First-principles data

r2SCAN+rVV10 run on 3R-CaGe2 in #166 finished: magnetic moment = 0.0 μB per atom
r2SCAN+U run on LiNi5CoO8 in Immm finished: maximum local magnetic moment = 1.62 Bohr magnetons, μ0M = 0.51 T, absolute value of the spin polarization at EF = 93 %
r2SCAN run on Fe2Rh3BeAl4 in #123 finished: magnetic moment = 0.0 μB per atom
r2SCAN run on Ta3C in #11 finished: V/N = 15 Å³ per atom
r2SCAN run on Y2TaO5 in Pnma finished: ΔHf = -3.4 eV per atom
r2SCAN+rVV10 run on NaLi3Sr2S4 in #129 finished: ΔHf = -1.8 eV per atom
HSE06 run on Ti2AlN MAX phase finished: calculated band gap Eg = 0.0 eV [experiment: band gap = 0 eV (MAX phase, a metal, no gap)]
r2SCAN+rVV10 run on Y2Cr2S5 in #29 finished: V/N = 20 Å³ per atom
r2SCAN+U run on SrFe2O5 in #15 finished: magnetic moment = 0.0 μB per atom
r2SCAN run on Sr5La2Sc2Ti4V2Sb2O17 in I4/mmm finished: K0 = 127 GPa
r2SCAN run on CuGaO3 in P21/m finished: ΔHf = -1.2 eV per atom
r2SCAN run on TiAg4(310) in #87 finished: E_surf = 1.4 J/m^2
r2SCAN run on YCoGe in P4/nmm finished: ΔE vs. competing phases = 7 meV atom⁻¹, density of states at the Fermi energy = 0.32 per eV per atom
r2SCAN run on La2HfO4 in #55 finished: magnetic moment = 0.0 μB per atom
r2SCAN run on ZrTi3Mn6Co2 in #156 finished: maximum local magnetic moment = 3.13 Bohr magnetons, μ0M = 1.03 T, absolute value of the spin polarization at EF = 2 %
r2SCAN run on Cu2AgSn in #59 finished: G = 33.7 GPa, elastic modulus (E) = 91.7 GPa